Calculated properties

NaFeH3 (space group P63/mmc) (collinear uudd ordering) was studied in DFT (PBEsol) (remark: doubtful), where its largest on-site spin moment equals 0.001 μ_B and its energy difference E − E(ferromagnetic start) equals 79.76 meV per Fe atom.

Cr5Ru3 (space group Cmmm) was studied in DFT (PBEsol), where its frequency of the lowest Γ-point optical mode (negative values denote imaginary frequencies) equals -105.9 cm^-1.